Calculated properties

Formula	System	Functional	Remark	¹⁴N isotropic hyperfine coupling constant [MHz]	b(¹⁴N) in A∥ = a + 2b [MHz]	¹⁴N NQCC [MHz]	Asymmetry parameter η	Voronoi spin population of the atom [electrons]	Integrated s spin density inside the atomic PAW sphere [electrons]
β-Si3N4	silicon-on-nitrogen antisite defect, charge 0, spin 1/2, on the N site with 3 Si at a mean 1.73 Å, about C3h symmetry, nucleus: N with 3 Si at 1.76 Å, 2.83 Å from the atom with the most spin, mean of 2 alike	HSE06	this charge is never the stable one	22.1	4.54	-2.22	0.00	0.097	0.008